DFT results

Q: What does r2SCAN+rVV10 give for MgMnCrSe3 [Cm]?
A: The crystallographic density D_x is 5.15 g/cm³, the energy relative to competing phases is 64 meV/atom, the crystal binding energy relative to isolated atoms is 3.84 eV/atom and the density of states at the Fermi level is 0.04 per eV per atom.

Q: What does r2SCAN give for scheelite-type BaMoO4 [I4_1/a]?
A: The crystallographic density D_x is 4.90 g/cm³, the energy relative to competing phases is -114 meV/atom and the crystal binding energy relative to isolated atoms is 5.91 eV/atom.
In experiments on it, the density is 4.975 g/cm³ (scheelite).

Q: What does r2SCAN+U give for ScNbO4 [Cm]?
A: The crystallographic density D_x is 4.05 g/cm³.

Task: estimate the r2SCAN result for LiBa2Mg3 [P6_3/mmc].
Answer: crystallographic density D_x 2.88 g/cm³, energy relative to competing phases 12 meV/atom, crystal binding energy relative to isolated atoms 1.86 eV/atom and density of states at the Fermi level 0.90 per eV per atom

Task: estimate the r2SCAN+U result for Li3Cr2O5 [P1].
Answer: crystallographic density D_x 4.04 g/cm³ and energy relative to competing phases 27 meV/atom

Task: estimate the r2SCAN result for Ba2OTe [P4/nmm].
Answer: crystallographic density D_x 5.37 g/cm³, energy relative to competing phases -46 meV/atom and crystal binding energy relative to isolated atoms 4.78 eV/atom

Q: What does r2SCAN give for NaH [F-43m]?
A: The crystallographic density D_x is 1.14 g/cm³, the energy relative to competing phases is 69 meV/atom and the crystal binding energy relative to isolated atoms is 1.93 eV/atom.
As measured, NaH (Fm-3m) has a cohesive energy of 91.8 kcal/mol (298 K). As measured, NaH (rock-salt, Fm-3m) has a density of 1.4 g/cm³.

Q: What does r2SCAN+D4 give for SOCl2 [Cm]?
A: The crystallographic density D_x is 2.01 g/cm³ and the energy relative to competing phases is 8 meV/atom.